DFT results

At the Boltzmann equation in r²SCAN+rVV10 level, ordered W0.5Mo0.5S2 (No. 187) (temperature: 300) shows a mean lattice thermal conductivity in r2SCAN with dispersion forces at 300 K of 95.4 W/(m K), a lattice thermal conductivity in its worst direction at 300 K by the Boltzmann equation in r2SCAN of 1.75 W/(m K), a ratio of the best direction's lattice thermal conductivity to the worst's at 300 K by the Boltzmann equation in r2SCAN of 81.27, a mean width of the phonons, as a share of their frequency, at 300 K by the Boltzmann equation in r2SCAN of 0.20 % and a share of the lattice thermal conductivity that is tunnelling between modes at 300 K by the Boltzmann equation in r2SCAN of 0.00 %.

At the isotropic Eliashberg theory in PBEsol level, AsORuTh (No. 129) shows a superconducting temperature by isotropic Eliashberg theory of 8.7 K.

At the r²SCAN+rVV10 level, CsCuS3Te (No. 198) shows a formation energy of -0.56 eV/atom.

At the Boltzmann equation in r²SCAN+U+rVV10 level, 2H-BaNiO3 (P63/mmc) (temperature: 300) shows a mean lattice thermal conductivity at 300 K by the Boltzmann equation in r2SCAN+U of 16.90 W/(m K), a lattice thermal conductivity in its worst direction at 300 K by the Boltzmann equation in r2SCAN+U of 3.29 W/(m K), a ratio of the best direction's lattice thermal conductivity to the worst's at 300 K by the Boltzmann equation in r2SCAN+U of 13.42, a mean width of the phonons, as a share of their frequency, at 300 K by the Boltzmann equation in r2SCAN+U of 2.25 % and a share of the lattice thermal conductivity that is tunnelling between modes at 300 K by the Boltzmann equation in r2SCAN+U of 2.21 %.